Computed values

When triclinic NbCaOCl5 (P1, #1) is calculated with r2SCAN+rVV10, the heat of formation is -2.21 eV atom⁻¹.